First-principles data

With r²SCAN+rVV10, we obtain for a free-standing (101) film of 8 cation layers cut from polar orthorhombic (Pca21) ZrO2 (polar axis c, with 1 × (NH2⁻ added on the positive face and H⁺ added on the negative face) per 37 Å² cell) (remark: not checked against measurements) a mean nearest-neighbor cation–anion distance in cation layer 1 from the polarization's positive face of 2.093 angstrom, a mean nearest-neighbor cation–anion distance in cation layer 2 from the polarization's positive face of 2.170 angstrom, a mean nearest-neighbor cation–anion distance in cation layer 3 from the polarization's positive face of 2.157 angstrom, a mean nearest-neighbor cation–anion distance in cation layer 4 from the polarization's positive face of 2.150 angstrom, a mean nearest-neighbor cation–anion distance in cation layer 5 from the polarization's positive face of 2.149 angstrom and a mean nearest-neighbor cation–anion distance in cation layer 6 from the polarization's positive face of 2.148 angstrom.
With r²SCAN+rVV10, we obtain for an unsupported (001) nanosheet comprising 5 cationic layers of m-HfO2 (P21/c) (without adsorbed species) (remark: not checked against measurements) an average bond distance in metal layer 1 counting inward from the surface (mean of top and bottom) of 2.053 angstrom, an average bond distance in metal layer 2 counting inward from the surface (mean of top and bottom) of 2.112 angstrom and an average bond distance in metal layer 3 counting inward from the surface (mean of top and bottom) of 2.118 angstrom.
Calculations on an unsupported (101) nanosheet comprising 8 cationic layers of orthorhombic Pca21-Hf0.5Zr0.5O2 (polar axis c, Hf and Zr in alternate planes, at -3% biaxial strain, bare, faces named by its polarization as cut) with r²SCAN+rVV10 (remark: not checked against measurements; the film left that phase as it relaxed, and what it became depends on the search) yield a mean nearest-neighbor cation–anion distance in cation layer 1 from the polarization's positive face of 2.077 angstrom, a mean nearest-neighbor cation–anion distance in cation layer 2 from the polarization's positive face of 2.103 angstrom, a mean nearest-neighbor cation–anion distance in cation layer 3 from the polarization's positive face of 2.122 angstrom, a mean nearest-neighbor cation–anion distance in cation layer 4 from the polarization's positive face of 2.112 angstrom, a mean nearest-neighbor cation–anion distance in cation layer 5 from the polarization's positive face of 2.108 angstrom and a mean nearest-neighbor cation–anion distance in cation layer 6 from the polarization's positive face of 2.112 angstrom.